First-principles data

According to HSE06 on r2SCAN+rVV10 geometries, rutile-type TiO2 with 2 La on the Ti sublattice and 2 F on the O sublattice per 8-formula-unit cell (lowest-energy configuration found, zero stress, space group P1) (remark: not checked against measurements; the rutile cell is partly reconstructed) has a calculated energy band gap of 4.33 eV.
At the r2SCAN-D4/SMD//B3LYP-D4 level, the aqueous oxidation of the Ge-Si bond of GeH2(SiH3)-SiH3 (a cluster model of SiGe) by H2O2 with F⁻ (3 further explicit waters, etchant at 1 mol/L, its parts already together, multistep oxidation) (remark: this method missed its lab check) shows a Gibbs energy of the fourth transition state relative to the separated reactants (Ge-O forms, O-O breaks and H transfer, 25 °C) of 70.3 kJ/mol and a ΔG of the product complex vs. separated reactants (25 °C) of -379.6 kJ mol⁻¹.
At the r2SCAN+rVV10 level, the reaction SiH3Cl(g) → SiH2Cl* + H* (dissociative adsorption; SiH2Cl goes to the Ge atom and H to the Si atom) at neighbouring atoms of two dimers in one row (bare Si and bare Ge) on bare silicon (001) wafer surface, 2×1 reconstructed (periodic surface cell, 2.36 nm²) (remark: not checked against measurements; a state with two lone dangling bonds may have a lower, spin-polarized form) shows a reaction energy ΔE, separated reactants → product of -1.85 eV.
According to B2GP-PLYP-D3(BJ)//ωB97X-D3(BJ), the gas-phase ion-pair formation e⁻ + SiFCl → SiF⁺ + Cl⁻ + e⁻ (remark: not checked against measurements) has a thermodynamic threshold (T = 0 K) of 8.40 eV.